Simulation summary

Crystal; Symmetry; Functional; Result
Ba3O9TaTi2; P-3m1; DFT-HSE06; sizes of the largest moments within atomic spheres (Ti) 0.49 μB
La2Mg2Ru; I4/mmm; DFT-r2SCAN; "absorption of a small sphere in water (400 to 700 nm) 17 μm²/μm³; absorption of a small sphere in water (700 to 1350 nm) 4.3 μm²/μm³"
Al2Pd8Sn; Immm; DFT-r2SCAN; "nearest neighbours (Pd–Al) 2.56 Å; nearest neighbours (Pd–Pd) 2.68 Å; nearest neighbours (Pd–Sn) 2.74 Å"
LaCuTe2; P2/m; r²SCAN+rVV10; energy of formation -1.13 eV per atom
C14H23NO2; P-1; r²SCAN+rVV10; "electrons per atom (filled shells, C 2p) 2.9; band centre from the valence band top (filled shells, C 2p) -4.26 eV; electrons per atom (filled shells, H 1s) 0.7; band centre from the valence band top (filled shells, H 1s) -4.93 eV; electrons per atom (filled shells, O 2p) 4.7; band centre from the valence band top (filled shells, O 2p) -2.41 eV"
La5NiRe3O16; P-1; r²SCAN+U; "mean Bader charge (La) 2.20 e; mean Bader charge (Ni) 1.34 e; mean Bader charge (Re) 2.44 e; mean Bader charge (O) -1.23 e"
Cs2K2HgAs2; R-3m; r²SCAN+rVV10; volume 42.0 Å³ per atom
CH7N7O4; P-1; r²SCAN+rVV10; "elastic constant (C45) 0.8 GPa; elastic constant (C46) -0.3 GPa; elastic constant (C56) -3.3 GPa"
AlF6Li2Na; R3; DFT-HSE06; calculated band gap 10.22 eV
O6PuRbU; C2/m; r²SCAN+U; "mean Bader charge (Rb) 0.93 e; mean Bader charge (U) 3.05 e; mean Bader charge (Pu) 2.67 e; mean Bader charge (O) -1.11 e"
CrMn3O8; P63mc; r²SCAN+U; mean electron mass 5.10 electron masses
CuILaP; R-3m; r²SCAN+rVV10; calculated least direct gap with spin-orbit coupling 1.27 eV
FeNF2; C2/m; r²SCAN+U+rVV10; "electron mass (along c) 7.7 m_e; electron mass (along b) 11 m_e"
Am2CO5; Cmcm; DFT-r2SCAN; "effective density of valence states at 300 K 4.6e+20 per cm³; distance to the next valence band of its spin 0.00 eV; distance to the valence top of the other spin 2.43 eV"
La3Mg7Pt4; C2/m; DFT-r2SCAN; states at the Fermi level 0.62 per eV per atom
C12H12Cl3N2Sb; P-1; r²SCAN+rVV10; bulk modulus 17 GPa
F6FeMgNa; P321; r²SCAN+U; "electron density of states mass 28 m_e; effective density of conduction states at 300 K 3.7e+21 per cm³; distance to the next conduction band of its spin 0.00 eV; distance to the conduction bottom of the other spin 3.26 eV; hole mass 33 m_e; hole density of states mass 18 m_e"
C20H11NO2; C2/c; r²SCAN+rVV10; "nearest neighbours (C–H) 1.08 Å; nearest neighbours (C–O) 1.23 Å; nearest neighbours (C–C) 1.38 Å; nearest neighbours (C–N) 1.39 Å"
C12H14CuN4O4; Fdd2; r²SCAN+rVV10; "shear modulus 5.5 GPa; Young's modulus 14.5 GPa; Poisson ratio 0.33; density 1.73 g/cm³; hydrostatic bulk modulus 11.5 GPa; universal anisotropy index 13"
Ca2TiO4; I4/mmm; DFT-r2SCAN; "electron density of states mass 1.9 m_e; effective density of conduction states at 300 K 6.5e+19 per cm³; distance to the next conduction band 0.77 eV; hole mass 1.5 m_e; hole density of states mass 3.1 m_e; effective density of valence states at 300 K 1.4e+20 per cm³"
Sc8Zr; Fmm2; DFT-r2SCAN; energy of formation 0.07 eV per atom
BiCrTeO6; P-31c; r²SCAN+U; "field gradient Vzz (Bi) -11.5 ×10²¹ V/m²; field gradient's asymmetry (Bi) 0.01; quadrupole coupling size (Bi) 118 MHz; highest NQR line (Bi) 19.6 MHz; field gradient Vzz (Cr) 0.87 ×10²¹ V/m²; field gradient's asymmetry (Cr) 0.01"
Ga4La2Ni3Ru; P-4m2; DFT-r2SCAN; "field gradient Vzz (La) 0.69 ×10²¹ V/m²; field gradient's asymmetry (La) 0.60; quadrupole coupling size (La) 3.42 MHz; highest NQR line (La) 0.706 MHz; field gradient Vzz (Ru) 6.63 ×10²¹ V/m²; field gradient's asymmetry (Ru) 0.00"
Hg2NiO6Te; R-3; r²SCAN+U; "mean Bader charge (Hg) 1.12 e; mean Bader charge (Ni) 1.42 e; mean Bader charge (Te) 3.38 e; mean Bader charge (O) -1.18 e"